{"compound": "pre-reaction complex of the gas-phase protolysis RuCl₄ + CH₃CH(CH₃)OH → Ru(CH₃CH(CH₃)O)Cl₃ + HCl", "system": "calculated as a singlet", "method": "ωB97X-D3(BJ)", "total Hirshfeld charge on the first reactant's atoms [e]": -0.17}
{"compound": "tetragonal O4 Si1 Zr1", "space_group": "I4₁/amd", "system": "Pb_{Si} defect, using elemental reference phases for the atomic chemical potentials", "method": "rev-vdW-DF2 with HSE06 band edges", "remark": "not converged with the cell's size; not checked against measurements", "formation energy with Fermi level in mid gap [eV]": 9.29, "most stable charge with Fermi level in mid gap [e]": 0.00}
{"compound": "SiI₃OCH(CH₃)₂ adsorbed on the Si/Ti termination of Ti₅Si₃(0001)", "method": "rev-vdW-DF2", "remark": "this method missed its lab check; the program warned about an electronic state; an adsorbate has partly split", "adsorption energy (negative if bound) [eV]": -3.32, "formation energy (against CH4(g), H2O(g), SiH4(g), HI(g) and H2(g)) [eV]": -4.16}
{"compound": "substitutional Pd at the Ti site 4.6 Å below the Si/Ti-terminated C54-TiSi₂(131) surface", "system": "lattice constants ordered a < b < c", "method": "r2SCAN+rVV10 on rescaled rev-vdW-DF2 geometries", "remark": "the same calculation in rev-vdW-DF2 missed its lab check on pure metals", "substitution energy (Pd taken from solid Pd, Ti returned to solid Ti) [eV]": 1.34}
{"compound": "the aqueous equilibrium [WO3(OH)]⁻ + C6H6O ⇌ [WO2(C6H5O)(OH)2]⁻", "system": "ligand, in any protonation state: phenolate", "method": "DLPNO-CCSD(T)/CBS//B3LYP-D4 plus ωB97M-V/SMD solvation with no outer waters", "remark": "not checked against measurements, and ωB97M-V/SMD's mean absolute error on binding constants is 9.3 log units", "log10 of the equilibrium constant at 25 °C": -5.1}
{"compound": "amorphous oxide of In and Ga in the atomic ratio 1:2", "system": "Ga atom (bonded to 5 O at 1.90 to 2.18 Å) (the lower in coupling of 2 such), undefected host, quenched structure no. 4", "method": "HSE06 on r2SCAN geometries", "remark": "such values missed their lab check; a learned potential made the glass", "quadrupole coupling C_Q of ⁷¹Ga [MHz]": -11.6}
{"compound": "amorphous oxide of In and Ga in the atomic ratio 3:1", "system": "O atom (bonded to 3 In and 1 Ga at 1.89 to 2.25 Å), undefected host, quenched structure no. 5", "method": "HSE06 on r2SCAN geometries", "remark": "such values missed their lab check; a learned potential made the glass", "quadrupole coupling C_Q of ¹⁷O [MHz]": 1.17}
{"compound": "amorphous oxide of Ga and Zn in the atomic ratio 1:5", "system": "O atom (of a hydroxyl; neighbours Ga at 1.90 Å (which has 4 O), Zn at 2.08 Å (4 O), Zn at 2.26 Å (5 O); H at 1.012 Å; 1.01 Å from the defect) at interstitial H (charge +1; as a hydroxyl; nearest metals Ga at 2.4 Å, Zn at 2.4 Å, Zn at 2.5 Å, Ga at 2.6 Å and Zn at 2.7 Å)", "method": "HSE06 on r2SCAN geometries", "remark": "such values missed their lab check; a learned potential made the glass; the sign means little, as η is near 1", "quadrupole coupling C_Q of ¹⁷O [MHz]": 4.34, "field-gradient asymmetry η": 0.88}
{"compound": "cubic boron nitride", "space_group": "F-43m", "system": "zinc incorporated on the boron sublattice, charge +1, spin 1, about C3v symmetry, nucleus: B with 4 N at 1.54 to 1.57 Å, 1.54 Å from the atom with the most spin, mean of 6 alike", "method": "PBEsol on HSE06 geometries", "isotropic ¹¹B hyperfine coupling a [MHz]": -3.48, "axial ¹¹B hyperfine coupling b (A∥ = a + 2b) [MHz]": 0.62, "quadrupole coupling eQVzz/h of ¹¹B [MHz]": 0.21, "net spin on the atom (in its Voronoi cell) [electrons]": 0.005}
{"compound": "O vacancy defect near the polar-face SiO₂/4H-SiC interface, model no. 3", "system": "interface 2 between 4H-SiC (C face, (0001̄)) and amorphous SiO₂, 5.2 Å into the SiO₂, 2 Si nearest neighbours", "method": "HSE06", "remark": "one site in one model; a metastable level; not converged with the cell's size; this method missed its lab check", "transition level above valence band of 4H-SiC (+2/+1) [eV]": 1.12, "transition level below conduction band of 4H-SiC (+2/+1) [eV]": 2.01, "transition level above valence band of amorphous SiO2 (+2/+1) [eV]": 3.62, "transition level below conduction band of amorphous SiO2 (+2/+1) [eV]": 3.86}
{"compound": "amorphous-phase HfOF₂", "system": "ligand transfer F* + BCl3 → Cl* + BFCl2, which hands Cl to a top Hf atom (originally bonded to 6 F), simulation cell with a 1.39 nm² cross-section parallel to the surface", "method": "transition-state theory on RPBE//r2SCAN+rVV10", "remark": "r2SCAN+rVV10 missed its lab check on barriers; a lower path may exist; one site of one small amorphous model; the barrier may be largely the molecule's release from another site", "log10 of the rate of crossing the barrier in s⁻¹ (from the gas at 1 Torr, per free site, 150 °C)": -7.2, "log10 of the rate of crossing the barrier in s⁻¹ (from the gas at 1 Torr, per free site, 250 °C)": -5.6, "log10 of the rate of crossing the barrier in s⁻¹ (from the gas at 1 Torr, per free site, 350 °C)": -4.5}
{"compound": "SiO₂ on Si(001)", "system": "Si dangling bond (backed by three Si, a centre of the Pb family) near the interface, 0.9 Å into the Si from interface 1, total charge 0, reaction: Si-H + HF → Si-F + H2", "method": "r2SCAN+rVV10", "remark": "one path at one site in one model; not checked against measurements", "energy of the initial state relative to the neutral passivated site alone and HF in the gas [eV]": -0.19, "energy of the transition state relative to the neutral passivated site alone and HF in the gas [eV]": 1.23, "energy of the final state relative to the neutral passivated site alone and HF in the gas [eV]": -1.00, "reaction energy from separated reactants to separated products [eV]": -1.00}
{"compound": "SiO₂ (amorphous, surface OH: 4.1 nm⁻²)", "system": "band of the Hf-N stretch of N bonded to two C and Hf (mixed with the N-C stretch of CH2 bonded to C and N; the 2nd highest in wavenumber of 3 such; one mode per cell) at the reacting site after the step O-H* + Hf(NEtMe)4 → O-Hf(NEtMe)3* + HNEtMe, cell covering 1.5 square nanometres", "method": "rev-vdW-DF2", "remark": "not checked against measurements; one small patch, and a learned potential made the glass; the product may have lower forms", "infrared intensity (per cell, field normal to the surface) [km/mol]": 0.8}
{"compound": "substitutional Ge on the Ti site in amorphous Ru₅₀Ti₅₀", "system": "averaged over sites", "method": "PBEsol on r2SCAN geometries", "remark": "the same calculation in r2SCAN missed its lab check; a learned potential made the glass; only 1 site gave a value; sites were chosen for an easy hop of the host's atom", "activation energy of the vacancy hop relative to Ti's own (barrier difference less binding) [eV]": -0.25}
{"compound": "amorphous oxide of Ga and Zn in the atomic ratio 2:1", "system": "Zn atom (bonded to 4 O; 3.57 Å from the defect) at an O vacancy (charge 0; the missing O was bonded to 3 Ga; nearest metals Ga at 1.4 Å, Ga at 1.6 Å, Ga at 2.0 Å, Zn at 3.4 Å and Ga at 3.5 Å)", "method": "r²SCAN", "remark": "not checked against measurements; a learned potential made the glass; with the core hole its sign may differ", "initial-state Zn 1s binding-energy shift (relative to its element's mean in the defect-free film) [eV]": 0.41, "initial-state Zn 1s binding-energy shift (relative to the same atom without the defect) [eV]": 0.02}
{"compound": "amorphous Al₂O₃ on an amorphous SiO₂ substrate", "system": "O atom (bonded to 1 Si at 1.66 Å and 2 Al at 1.79 to 1.93 Å; 3.3 Å from the defect's centre; 0.2 Å into the amorphous Al2O3 from the interface) at an O vacancy with added 2 H (charge 0; 0.8 Å into the amorphous Al2O3 from the interface) in a stack", "method": "HSE06 ΔSCF", "remark": "atoms' shifts narrowly missed their lab check; one small model of the interface", "core-level O 1s binding-energy shift (relative to the mean line inside the amorphous Al2O3 without the defect) [eV]": 0.24}